Computed values

amorphous InGaZnO4 of low density (5.24 g/cm³), O atom (bonded to 3 In and 1 Zn; 3.74 Å from the defect) at interstitial H (charge -1; as a hydroxyl; nearest metals Zn at 2.7 Å, In at 2.8 Å, Ga at 2.8 Å, In at 3.0 Å and Zn at 3.1 Å) by LAK on r2SCAN geometries (remark: such values missed their lab check; a learned potential made the glass; metals trap two of the electrons, and in HSE06 such forms are almost never as stable as charge +1; includes a lasting rearrangement of the glass) → C_Q(¹⁷O) 2.63 MHz